Simulation summary

DFT-PBE gives M'-YTaO4 (P2/c) (+0.8% uniaxial strain along [100]) an orientationally averaged effective hole mass (harmonic average) of 2.071 m_0, a strain energy per atom of 0.521 meV per atom and an applied uniaxial stress (σ > 0 for tension) of 1.790 GPa. DFT (LDA) predicts that trigonal ordered Si₀.₅Ge₀.₅ (P3m1) (at p = 4 GPa) has an orientationally averaged effective hole mass (harmonic average) of 0.191 m_0. DFT (LDA) gives monoclinic YScTa₂O₈ (C2) an orientationally averaged effective hole mass (harmonic average) of 2.007 m_0. PBE+D4 gives RbNaLi2O2 (Pmn21) (+1.2% uniaxial strain along [001]) an orientationally averaged effective hole mass (harmonic average) of 1.891 m_0.